Computed values

We ran r2SCAN meta-GGA on Mg3B7O13F boracite and found that its strongest infrared line is 948 cm-1, its strongest infrared line's intensity is 2235 km/mol, its total infrared intensity is 19794 km/mol and its highest polar longitudinal frequency is 1432 cm-1.